Calculated properties

Compound & Symmetry & Functional & Result \\
\hline
calcium indium oxide & C2/m, #12 & r2SCAN meta-GGA & smallest principal value of the conduction-band effective mass tensor 0.308 m0; maximum directional electron effective mass 0.404 m0; electron density-of-states effective mass 0.334 m0; vertical energy gap from the conduction band edge to the next band up 3.18 eV; minimum eigenvalue of the hole effective-mass tensor 0.904 m0; hole effective mass in the heaviest direction 8.531 m0 \\
Zr$_{3}$AsSe$_{3}$ & P6$_{3}$/m, #176 & r2SCAN meta-GGA & net spin moment 0.00 μ_B/atom \\
Na2CaB2O5 & C2 & HSE06 hybrid DFT & theoretical VBM–CBM gap 4.60 eV \\
KNbSe$_{2}$ & P$\bar{6}$m2, #187 & r2SCAN+rVV10 & E$_{f}$ -1.19 eV atom⁻¹ \\